[r²SCAN] CdIn3GeN5 in C2221, #20: shear modulus = 62 GPa, Young's modulus = 162 GPa
[r2SCAN+U] Ba2NiIrO6 in I4/mmm, #139: shear modulus = 74 GPa, Young's modulus = 187 GPa